DFT results

Calculations on Be substituting for Al (4-fold site) in Ca2Al2O5 (Ima2) (1 in 8) with PET-OMat-S (machine-learned potential) yield a substitutional energy of 2.60 eV.

With r2SCAN meta-GGA, we obtain for MgAlGaS2Se2 (P1) a volume of 23.9 Å3/atom.

With DFT (PBEsol), we obtain for a (110)-oriented surface of Pd2AuSn4 (C2/m) (thickness t = 7.5 Å) a surface formation energy of 0.75 J m-2.

Calculations on a (11-20)-oriented surface of Cu2Al (P-3m1) (thickness t = 8.2 Å) with DFT (PBEsol) yield a surface formation energy of 1.50 J m-2.

Calculations on ZrTeSe4 (P2/m) with rev-vdW-DF2 (remark: doubtful) yield a hole effective mass m_h* harmonically averaged over directions of 0.247 m_0.

Calculations on a (100)-oriented surface of InGaSSe (Pmn21) (thickness t = 3.9 Å) with DFT-LDA yield a conduction band minimum below the vacuum level of 4.58 eV.

With r²SCAN+D3(BJ), we obtain for the (100) surface of Hg2ZnS3 (Cmc21) (18.1 Å film) a computed smallest direct gap of 1.143 eV.

With r2SCAN meta-GGA, we obtain for a neutral Hf vacancy (V_Hf) (site 2 of 2) in CaScHf2N4 (Imma) (32-atom host supercell, chemical potentials taken from the elemental phases) a formation enthalpy of 7.00 eV.